First-principles data

[r2SCAN-L] Ca-Zr-Pd compound Ca2ZrPd9 (space group P4/mmm, #123): density of states within about 0.4 eV of the Fermi level = 0.626 states/eV per atom
[DFT (r2SCAN)] La-Au-Zn compound LaAu2Zn2 (space group I4/mmm, #139), In at the Zn position, 1 of 10 replaced: density of states within about 0.4 eV of the Fermi level = 0.530 states/eV per atom